DFT results

- Zr4N4BrClI2 (space group C2): PET-OMat-S+D3(BJ) (machine-learned potential) energy relative to the Fmm2 order -5.219 meV/atom
- Cs2SnBrCl3I2 (space group Amm2): hybrid DFT (HSE06) energy relative to the Fmm2 order 2.925 meV/atom